monoclinic HfO2 [P21/c], Ba on Hf's site next to S on O's site, charge +2, on the O site with 3 Hf at 2.04 to 2.14 Å, atom: O with 1 S at 1.65 Å, 2 Hf at 2.13 to 2.31 Å and 1 Ba at 2.57 Å, 1.6 Å from the defect
functional: HSE06 ΔSCF on r2SCAN geometries
remark: such values missed their lab check
O 1s binding energy shift with respect to the corresponding site in the pristine bulk: 2.31 eV
O 1s core-level binding energy shift relative to the average over O sites in the perfect crystal: 2.05 eV